First-principles data

Formula; Symmetry; Case; Method; Remark; Highest Γ-point phonon frequency [cm^-1]
Ag2CuSiSSe3; No. 8; on the lattice of Ag2CdSiSSe3; r²SCAN; without LO-TO splitting; 424
GaAl4PSb4; No. 160; +1% biaxial strain in the (0001) plane; MACE-MPA-0 (machine-learned potential); without LO-TO splitting; 381
Al5P2AsSb2; No. 160; -; PET-OMAD-S (machine-learned potential); without LO-TO splitting; 427
In2B2AsSb3; No. 25; -; PET-OMAD-S (machine-learned potential); without LO-TO splitting; 514
Ga2AlB2P5; No. 160; -; GGA-PBEsol; without LO-TO splitting; 750
LaAuGa2; No. 166; -3% biaxial strain in the (0001) plane; r²SCAN; without LO-TO splitting; 200
Al4NPAs2; P-42m; +2% biaxial strain in the (001) plane; r²SCAN; without LO-TO splitting; 485
Ba2GaTaO6; No. 225; -; PET-OMAD-S (machine-learned potential); without LO-TO splitting; 774